First-principles data

| Formula | Symmetry | Functional | Remark | Atomic volume [Å³/atom] |
|---|---|---|---|---|
| hexagonal YbCuSb | P63mc, No. 186 | SevenNet-l3i5 (machine-learned potential) | doubtful: it relaxed to a cell whose proportions differ from the given one's by over 8% | 23 |
| monoclinic MgZnGa4Se6Te2 | C2, No. 5 | LDA | - | 25 |
| orthorhombic MgZnO2 | Pna21, No. 33 | r²SCAN | - | 12 |
| trigonal Hf3VAl2C2 | P3m1, No. 156 | PET-OMat-S (machine-learned potential) | - | 16 |